DFT results

Crystal, Case, Functional, Remark, Smallest-magnitude principal value of the ⁸⁹Y hyperfine tensor [MHz], Intermediate-magnitude principal component of A(⁸⁹Y) [MHz], Largest-magnitude principal value of the ⁸⁹Y hyperfine tensor [MHz]
bixbyite Y2O3, "(O_i + O_i) complex, charge -1, spin 1/2, about C1 symmetry, nucleus: Y with 7 O at 2.22 to 2.47 Å, 2.31 Å from the atom with the most spin", DFT-HSE06, this charge is never the stable one; the isotropic part lacks core polarization, -5.11, -5.18, -12.4